aqueous-phase rupture of the Si-H bond of the Si model Si(SiH3)2F-H by OH⁻ accompanied by N(CH3)4⁺, reactants plus 3 explicit H2O, preformed etchant complex conc. 1 M, associative mechanism / ωB97M-V/SMD//B3LYP-D4 (remark: this method missed its lab check) / electronic energy of the intermediate relative to the separated reactants (adduct): -95.3 kJ/mol / electronic energy of the second transition state relative to the separated reactants (Si-H breaks and 2 H transfers): -29.4 kJ/mol / electronic energy of the product complex relative to the separated reactants: -141.3 kJ/mol